Simulation summary

Crystal	Space group	System	Theory	Remark	Result
scandium trialuminide	Pm-3m, No. 221	H atoms randomly occupying interstitial sites, 2.9 defects/100 lattice sites, MLIP-chosen starting site	r²SCAN on PBEsol geometries	the interstitials may not be on their most stable site	ΔE per interstitial on starting from the DFT-chosen site rather than the original one 0.01 eV
Ni2Al3	P-3m1, No. 164	O atoms randomly occupying interstitial sites, 3.0 per 100 lattice sites, begun near sites of Ni, with those atoms pushed between the sites instead	r²SCAN on PBEsol geometries	not fully relaxed	change in energy per interstitial if begun instead on the site that a learned potential chose 0.75 eV; ΔE per interstitial on starting from the DFT-chosen site rather than the original one 0.75 eV
nickel monoaluminide	Pm-3m, No. 221	C atoms randomly occupying interstitial sites, 11.8 defects/100 lattice sites, MLIP-chosen starting site	LDA on PBEsol geometries	the interstitials may not be on their most stable site; many interstitials left their starting site; a cell changed shape, which a film might not allow	ΔE per interstitial on starting from the DFT-chosen site rather than the original one -0.03 eV